the reaction Mo((CH3)3CN)2(N(CH3)2)2* → Mo((CH3)3CN)2(N(CH3)2)* + N(CH3)2* on Mo(110) precovered with 4.6 O per nm² (1.75 nm² cell) was studied in RPBE//rev-vdW-DF2, where its transition-state energy relative to the gas-phase reactant equals 0.91 eV and its change in transition-state energy from the clean surface, with both energies relative to the gas equals 0.70 eV.
O2* → 2 O* on O-precovered Ru(10-15) (8.9 O/nm²) (lateral cell area: 1.35 nm²) was studied in r2SCAN+rVV10//rev-vdW-DF2 (remark: the same calculation in rev-vdW-DF2 missed its lab check on clean surfaces' barriers; the layer rearranges into a higher form than its reference, and a lower one may exist; the search may have missed a lower arrangement of the layer; any barrier to entering the layer is left out), where its transition-state energy relative to the gas-phase reactant equals -1.29 eV.